First-principles data

At the PBE+D3(BJ) level, BiSbTe3 (P2/m, #10) (+1% uniaxial strain along [010]) shows an applied uniaxial stress (σ > 0 for tension) of 0.523 GPa.
At the PBEsol level, Sn2GeTe3 (P-3m1, #164) (-1% uniaxial strain along [0001]) shows an applied uniaxial stress (σ > 0 for tension) of -0.399 GPa.
According to PBE+D3, BiSb (P2_1/m, #11) (-2% uniaxial strain along [001]) has an applied uniaxial stress (σ > 0 for tension) of -1.869 GPa.
According to PBEsol, pyrochlore Cd2Sb2O7 (+3% uniaxial strain along [001], other dimensions held) has an applied uniaxial stress (σ > 0 for tension) of 7.798 GPa.